Computed values

rhombohedral B$_{5}$N$_{2}$P$_{2}$As in R3m
functional: PET-OMat-S (machine-learned potential)
enthalpy of formation: -0.1 eV/atom

Mg3Ru2Ag in P4/mmm
functional: AM05
enthalpy of formation: 0.1 eV/atom

orthorhombic AlZnLa in Imm2
functional: DFT (PBEsol)
enthalpy of formation: -0.4 eV/atom

monoclinic Al$_{2}$In$_{6}$P$_{5}$As$_{3}$ in Cm
functional: DFT (LDA)
remark: doubtful: it includes the strain energy of another functional's geometry
enthalpy of formation: -0.3 eV/atom

AgAt in F-43m
functional: PET-MAD-S 1.6 (machine-learned potential)
enthalpy of formation: -0.2 eV/atom

monoclinic TlNa$_{2}$CsCl$_{4}$ in P2/m
functional: DFT (LDA)
enthalpy of formation: -1.9 eV/atom

orthorhombic LiPd$_{5}$ in Cmmm
functional: DFT (PBEsol)
enthalpy of formation: -0.2 eV/atom

tetragonal AgMgLa in I4/mmm
functional: rSCAN
enthalpy of formation: -0.2 eV/atom